At the PBEsol on HSE06 geometries level, an O vacancy with added N (charge -1; 2.2 Å into the amorphous InGaZnO4 from the interface; nearest its centre are N at 0.0 Å, Ga at 1.9 Å and Zn at 2.0 Å) in a stack of amorphous SiO2 on amorphous InGaZnO4 (model 2) (remark: atoms' shifts narrowly missed their lab check; one small model of the interface; includes a wider rearrangement of the stack) shows an initial-state O 1s core-electron binding energy shift (ΔCEBE) induced by the defect on one atom lying 3.3 Å from its centre, the lower in value of 2 classes at that radius of -0.41 eV and a defect-induced initial-state O 1s binding-energy shift averaged over 3 atoms 3.3 Å from the defect center (higher-valued of 2 site types at that distance) of -0.30 eV.